First-principles data

We ran r2SCAN+rVV10 on hexagonal CdSe (101̄0) with a t-HfO₂ (001) overlayer and found that its separation work is 0.50 J m-2, its shortest interatomic distance across the interface is 2.29 Å and its interface dipole Δ is 0.08 eV.

We ran r2SCAN+rVV10 on MoSe₂ (0001) with a Co₂FeAl (111) overlayer (remark: this method failed a lab check: work of separation) and found that its separation work is 1.33 J m-2.

When BaBiO₃ (101̄) with a ZnRh₂O₄ (110) overlayer is calculated with r2SCAN+rVV10, the separation work is 2.30 J m-2, the shortest interatomic distance across the interface is 1.93 Å and the interface dipole Δ is 0.32 eV.

When a CoAl (110) coating on TiB (101) is calculated with r2SCAN+rVV10, the ideal work of separation (W_sep) is 3.42 J m-2, the W_adh (upper limit 2 × metal surface energy) is 3.42 J m-2, the equilibrium wetting angle θeq is 74 ° and the interfacial distance is 1.60 Å.